DFT results

cubic NaTaO3 [Pm-3m]; DFT-LDA (remark: doubtful); average electron effective mass: 0.38 m0
CaZn3Se3Te [R3m]; PET-OMAD-S (machine-learned potential); frequency of the lowest Γ-point optical mode (negative values denote imaginary frequencies): 14.31 cm-1